| Compound | Space group | Functional | Remark | Formation energy referenced to the I4/mmm phases of Sr₂MoO₄ and Sr₂WO₄ [meV/atom] |
|---|---|---|---|---|
| Sr₄MoWO₈ | Cmmm, no. 65 | TM | doubtful: the cell and its end members may not have kept one structure | -18.92 |